SiGe5 (Imm2) by PBEsol => volume 22.3 Å3/atom
ReMoS3Te (P3m1, trigonal) by optB88-vdW => volume 20.0 Å3/atom